{"formula": "WMo3O12", "case": "sheet, +2% uniaxial strain in its plane, at right angles to a shortest lattice vector, other dimensions held", "xc": "PET-OMat-S (machine-learned potential)", "energy relative to the unstrained cell [meV/atom]": 4.128, "uniaxial stress, positive in tension [N/m]": 3.675}
{"formula": "MoSe₂", "case": "atomically thin sheet, ε_biax = +1% in plane", "xc": "GFN1-xTB (tight binding)", "energy relative to the unstrained cell [meV/atom]": 1.918, "mean in-plane stress, positive in tension [N/m]": 0.924}
{"formula": "HfCl₄", "sg": "P2/c, no. 13", "case": "[001] axis strained by +1%, remaining dimensions unchanged", "xc": "PET-OMAD-S+D3(BJ) (machine-learned potential)", "energy relative to the unstrained cell [meV/atom]": 0.335, "uniaxial stress, positive in tension [GPa]": 0.413}
{"formula": "BaSrTi₂O₆", "sg": "P4/mmm, no. 123", "case": "uniaxial strain ∥ [001]: +0.75%", "xc": "PET-OMat-S (machine-learned potential)", "energy relative to the unstrained cell [meV/atom]": 0.512, "uniaxial stress, positive in tension [GPa]": 1.717}
{"formula": "Cd₂B₂O₅", "sg": "P1̄, no. 2", "case": "+0.5% (010) biaxial strain", "xc": "PET-OMAD-S (machine-learned potential)", "energy relative to the unstrained cell [meV/atom]": 0.286, "mean in-plane stress, positive in tension [GPa]": 0.777}
{"formula": "NaLi₂Bi₃S₆", "sg": "C2/m, no. 12", "case": "+3% (010) biaxial strain", "xc": "PBE+D4", "energy relative to the unstrained cell [meV/atom]": 10.54, "mean in-plane stress, positive in tension [GPa]": 2.427}
{"formula": "Hf2Zr3O10", "sg": "I4/mmm", "case": "+2.4% biaxial strain in the (001) plane", "xc": "MACE-MPA-0 (machine-learned potential)", "energy relative to the unstrained cell [meV/atom]": 22.91, "mean in-plane stress, positive in tension [GPa]": 13.16}
{"formula": "In₂Ga₅P₇", "sg": "R3m, no. 160", "case": "+1.5% (0001) biaxial strain", "xc": "PET-OMat-S (machine-learned potential)", "energy relative to the unstrained cell [meV/atom]": 4.617, "mean in-plane stress, positive in tension [GPa]": 2.153}
{"formula": "GaAlO₃", "sg": "Cm, no. 8", "case": "-1% (100) biaxial strain", "xc": "DFT-PBE", "energy relative to the unstrained cell [meV/atom]": 1.824, "mean in-plane stress, positive in tension [GPa]": -2.668}
{"formula": "Cd3Zn5S5Se3", "sg": "Cm", "case": "+1.6% uniaxial strain along [010], other dimensions held", "xc": "SevenNet-0 (machine-learned potential)", "energy relative to the unstrained cell [meV/atom]": 1.537, "uniaxial stress, positive in tension [GPa]": 1.287}
{"formula": "Cu₂ScAlO₄", "sg": "P6̄m2, no. 187", "case": "-1.5% (112̄0) biaxial strain", "xc": "MACE-MPA-0 (machine-learned potential)", "energy relative to the unstrained cell [meV/atom]": 5.390, "mean in-plane stress, positive in tension [GPa]": -5.042}
{"formula": "InGaN₂", "sg": "R3m, no. 160", "case": "under biaxial strain of +2.25% in the (0001) plane, other dimensions fixed", "xc": "GFN1-xTB (tight binding)", "energy relative to the unstrained cell [meV/atom]": 9.021, "mean in-plane stress, positive in tension [GPa]": 4.045}
{"formula": "CaPd2P2", "sg": "I4/mmm", "case": "+3% biaxial strain in the (001) plane, other dimensions held", "xc": "PET-OMat-S (machine-learned potential)", "energy relative to the unstrained cell [meV/atom]": 20.00, "mean in-plane stress, positive in tension [GPa]": 5.897}
{"formula": "Co3S4", "sg": "Fd-3m", "case": "+1.5% biaxial strain in the (001) plane", "xc": "MACE-MPA-0 (machine-learned potential)", "energy relative to the unstrained cell [meV/atom]": 4.235, "mean in-plane stress, positive in tension [GPa]": 3.076}
{"formula": "Co₁₀NiCu", "sg": "P3m1, no. 156", "case": "-0.8% (0001) biaxial strain", "xc": "EAM (force field)", "energy relative to the unstrained cell [meV/atom]": 1.585, "mean in-plane stress, positive in tension [GPa]": -2.910}
{"formula": "wurtzite GaP", "sg": "P6₃mc, no. 186", "case": "uniaxial strain ∥ [11̄00]: +1%", "xc": "PET-OMAD-S (machine-learned potential)", "energy relative to the unstrained cell [meV/atom]": 0.753, "uniaxial stress, positive in tension [GPa]": 1.183}